First-principles data

| compound | symmetry | method | result |
|---|---|---|---|
| Cl3 I2 Np1 | No. 44 | HSE06 | calculated lowest direct bandgap 0.62 eV |
| As1 Cu5 Pd6 | No. 71 | r2SCAN | number of electrons in occupied 4d states per Pd atom 9.4; mean energy of the filled palladium 4d states measured from the Fermi level -3.09 eV; number of electrons in occupied 3d states per Cu atom 9.8; mean energy of the filled copper 3d states measured from the Fermi level -2.24 eV; number of electrons in occupied 4s states per As atom 1.6; mean energy of the filled arsenic 4s states measured from the Fermi level -12.20 eV |